First-principles data

Calculations on one impact of a neutral 75 eV Ar atom on m-HfO2(-111) fluorinated to 18.3 F atoms/nm² (incident along the normal, aimed at a point 0.1 Å from the middle of the widest gap between the top atoms, on a line that passes 1.73 Å from F 1.0 Å above the top and 1.85 Å from F 0.3 Å above the top, slab at 0 K, at the moment of the greatest force on the projectile) with r2SCAN+rVV10 on r2SCAN geometries (remark: not checked against measurements; one trajectory, not a mean) yield a potential energy with respect to the substrate at rest and the projectile at infinite separation of 54.22 eV.
With RPBE on r2SCAN geometries, we obtain for one impact of a neutral 25 eV Ar atom on Si(111):H (one H per top Si atom) after exchange of 5.2 H per nm² for Cl (incident along the normal, on a line that passes 1.16 Å from Cl 2.0 Å above the top and 1.16 Å from Si 0.1 Å below the top, slab at 0 K, at the moment of the greatest force on the projectile) (remark: not checked against measurements; one trajectory, not a mean) a potential energy with respect to the substrate at rest and the projectile at infinite separation of 8.21 eV.
With RPBE on r2SCAN geometries, we obtain for one impact of a neutral 50 eV Ar atom on GaN(0001), with three Cl for every four top Ga atoms (incident along the normal, aimed at a point 0.1 Å from the highest atom, which is Cl, on a line that passes 0.13 Å from Cl 2.1 Å above the top and 0.40 Å from Ga at the top, slab at 0 K, at the moment of the greatest force on the projectile) (remark: not checked against measurements; one trajectory, not a mean) a potential energy with respect to the substrate at rest and the projectile at infinite separation of 26.18 eV.
With r2SCAN+rVV10 on r2SCAN geometries, we obtain for one impact of a neutral 25 eV O atom on rearranged form of bare β-Si3N4(0001) (incident along the normal, aimed at a point 0.1 Å from the highest Si atom, on a line that passes 0.10 Å from Si 0.6 Å below the top and 1.66 Å from N at the top, slab at 0 K, at the moment of the greatest force on the projectile) (remark: not checked against measurements; one trajectory, not a mean) a potential energy with respect to the substrate at rest and the projectile at infinite separation of 17.10 eV.
With PBEsol on r2SCAN geometries, we obtain for one impact of a neutral 35 eV Ar atom on F-bearing amorphous Al2O3, rearranged (incident along the normal, aimed at a point 0.1 Å from the highest Al atom, on a line that passes 0.84 Å from F 1.3 Å above the top and 0.10 Å from Al at the top, slab at 0 K, at the moment of the greatest force on the projectile) (remark: not checked against measurements; one trajectory, not a mean; a learned potential made the glass) a potential energy with respect to the substrate at rest and the projectile at infinite separation of 8.40 eV.
Calculations on one impact of a neutral 50 eV Ar atom on α-quartz SiO2(0001) with 9.7 geminal silanols/nm² and 5.6 added HF/nm² (incident along the normal, aimed at a point 0.1 Å from the highest Si atom, on a line that passes 0.63 Å from O 3.1 Å above the top and 0.63 Å from H 2.6 Å above the top, slab at 0 K, at the moment of the greatest force on the projectile) with RPBE on r2SCAN geometries (remark: not checked against measurements; one trajectory, not a mean) yield a potential energy with respect to the substrate at rest and the projectile at infinite separation of 13.34 eV.